formula, space group, system, theory, remark, formation enthalpy [eV per atom]
La2CrFeO6, P4/mmm, -, DFT-PBE, not the ground state, -2.54
Ca2CoF6, Cmce, -, PBE+U, -, -3.59
Al5P2As3, Imm2, -, DFT-PBEsol, -, -0.49
LiIn7, P-6m2, -, MACE-MPA-0 (machine-learned potential), -, -0.05
CaCdGe, P-62m, -, DFT-r2SCAN, -, -0.57
RuNb3O8, Immm, -, DFT-PBE, doubtful: it includes the strain energy of another functional's geometry, -2.26
InGaAlP3, Cm, Cm order with 57% unlike pairs, PBE+D3(BJ), doubtful: it includes the strain energy of another functional's geometry, -0.40
GaAlAs2, P3m1, -, PET-OMat-S (machine-learned potential), -, -0.40